Calculated properties

B13C2 (R-3m), O substituting for B (next to 5 B and 1 C), 1 in 52 by DFT (PBEsol) → substitution energy E_sub 0.05 eV
BiCu₄Mg (F4̄3m), point defect Cd_Bi, substituted fraction x = 1/4 by SG4 (remark: doubtful) → substitution energy E_sub -0.68 eV
ordered W₀.₂₅Mo₀.₇₅Se₀.₇₅Te₁.₂₅ (P1), point defect Sb_Te (site 2 of 5), substituted fraction x = 1/10 by HSE06 hybrid DFT (remark: doubtful: it includes the strain energy of another functional's geometry) → substitution energy E_sub 1.32 eV
bismuth orthoniobate (P1̄), point defect Si_Bi (6-fold site), substituted fraction x = 1/4 by SevenNet-l3i5 (machine-learned potential) → substitution energy E_sub -1.03 eV
ordered PtS₀.₂₅SeTe₀.₇₅ (P1), point defect Bi_Se (site 4 of 4), substituted fraction x = 1/8 by optPBE-vdW (remark: doubtful: it includes the strain energy of another functional's geometry) → substitution energy E_sub 0.21 eV
Al₃Y₂Si₂ (C2/m), point defect Ta_Y, substituted fraction x = 1/8 by PET-OMat-S (machine-learned potential) → substitution energy E_sub 1.90 eV
YPd5Te (P4/mmm), La substituting for Y, 1 in 4 by r2SCAN meta-GGA → substitution energy E_sub 0.53 eV
CrSc₂H₆ (Fm3̄m), vanadium-on-Cr substitution, substituted fraction x = 1/4 by HSE06 hybrid DFT (remark: doubtful: it includes the strain energy of another functional's geometry) → substitution energy E_sub 0.02 eV
dimagnesium tricarbide (C2/m), point defect Li_Mg, substituted fraction x = 1/24 by r2SCAN meta-GGA → substitution energy E_sub 0.76 eV
scandium orthoaluminate perovskite, point defect As_Sc, substituted fraction x = 1/8 by DFT (PBEsol) → substitution energy E_sub 6.94 eV
NbYN₂ (P6₃/mmc), point defect Ta_Nb, substituted fraction x = 1/8 by r2SCAN+SOC (remark: doubtful: it includes the strain energy of another functional's geometry) → substitution energy E_sub 0.07 eV
UBa₂Na₂O₂S₄ (P1̄), point defect P_O, substituted fraction x = 1/6 by r2SCAN meta-GGA (remark: doubtful: it includes the strain energy of another functional's geometry) → substitution energy E_sub 5.87 eV
Cu₁₃Au₂ (P1̄), point defect Hg_Au, substituted fraction x = 1/4 by HSE06 hybrid DFT → substitution energy E_sub 0.45 eV
CuAu-type IrNb, point defect Bi_Nb, substituted fraction x = 1/16 by r2SCAN meta-GGA → substitution energy E_sub 2.32 eV
RbCN₅O₂ (P1), point defect P_N (site 4 of 5), substituted fraction x = 1/20 by HSE06 hybrid DFT (remark: doubtful) → substitution energy E_sub -4.69 eV
Al₂In₅Sb₇ (Cm), point defect Ga_In (site 1 of 5), substituted fraction x = 1/15 by DFT-LDA (remark: doubtful: it includes the strain energy of another functional's geometry) → substitution energy E_sub -0.07 eV